When an isolated sheet of monoclinic ZrSn3Se8 (zirconium tin selenide) [P2/m] (thickness 1 layer) is calculated with LDA (remark: doubtful: the gap is so narrow that the bands may be crossed or inverted), the theoretical E_gap is 0.10 eV.